Simulation summary

* ordered Sn0.5Ge0.5O2 (Pnc2), V_{O}^{×} (next to 1 Ge and 2 Sn), 24 atoms/cell: PBE mean outward shift of the defect site's first shell of neighbours -0.057 Å, largest shift of a host atom 0.386 Å
* ordered GaSe0.25S0.75, 2D sheet: PBE mean distance to the nearest neighbour 2.389 Å, height between the outermost atoms 4.800 Å, lattice constant a 3.689 Å, lattice constant b 6.380 Å, mean distance from Se to its 3 nearest neighbours 2.476 Å, mean distance from S to its 3 nearest neighbours 2.380 Å